Simulation summary

A neutral gold vacancy (V_Au) in tetragonal Au₂Pd₉Pt (P4/mmm, #123) (24-atom supercell) was studied in AM05, where its DOS within ~0.4 eV of E_F equals 1.559 states/eV per atom.

tetragonal U₂SbN₂ (I4/mmm, #139) was studied in PBEsol+SOC, where its DOS within ~0.4 eV of E_F equals 1.478 states/eV per atom, its highest spin magnetic moment among all atomic sites equals 1.182 Bohr magnetons and its maximum absolute site-resolved orbital moment m_orb equals 1.369 Bohr magnetons.

A neutral carbon interstitial (Cᵢ) in monoclinic Nb₂Hf₄C₃N₃ (P2/m, #10) (24-atom supercell) was studied in HISS, where its DOS within ~0.4 eV of E_F equals 0.213 states/eV per atom.

Within DFT (PBEsol), a neutral scandium-on-zirconium antisite defect (Sc_Zr) in tetragonal Cu₅ZrSc₄ (P4/mmm, #123) (40-atom supercell) is found to have a DOS within ~0.4 eV of E_F of 0.900 states/eV per atom.

Within HISS+SOC, rhombohedral GeSi₁₅ (R3, #146) (remark: doubtful) is found to have a DOS within ~0.4 eV of E_F of 0.023 states/eV per atom.

Within HSE12, beta1-Cu3Al (Fm-3m) is found to have a DOS within ~0.4 eV of E_F of 0.207 states/eV per atom.

Within r2SCAN meta-GGA, trigonal VMo₃S₃Se₅ (P3m1, #156) is found to have a DOS within ~0.4 eV of E_F of 0.194 states/eV per atom, a spin polarization near E_F of -14.81 % and a highest spin magnetic moment among all atomic sites of 1.042 Bohr magnetons.

tetragonal BiSn₄In₁₀ (I4/m, #87) was studied in HSEsol (remark: doubtful), where its DOS within ~0.4 eV of E_F equals 0.397 states/eV per atom.

A neutral yttrium vacancy (V_Y) in tetragonal Sn₂Y₂La₂O (I4/mmm, #139) (35-atom supercell) was studied in HSE06 hybrid DFT, where its DOS within ~0.4 eV of E_F equals 0.589 states/eV per atom.

A neutral oxygen vacancy (V_O) (next to 1 In and 1 Ti) in trigonal InTi₂Ba₃O₉ (P3̄m1, #164) (30-atom supercell) was studied in r2SCAN meta-GGA, where its DOS within ~0.4 eV of E_F equals 0.000 states/eV per atom, its cell spin magnetic moment equals 0.000 Bohr magnetons and its highest spin magnetic moment among all atomic sites equals 0.000 Bohr magnetons.

Re substituting for Al in V3Al (Pm-3n) (1 in 8) was studied in SOGGA, where its DOS within ~0.4 eV of E_F equals 1.344 states/eV per atom.

As substituting for N (site 1 of 2) in β-Cr2N (P-31m) (16.7% As) was studied in r²SCAN+rVV10, where its DOS within ~0.4 eV of E_F equals 0.905 states/eV per atom.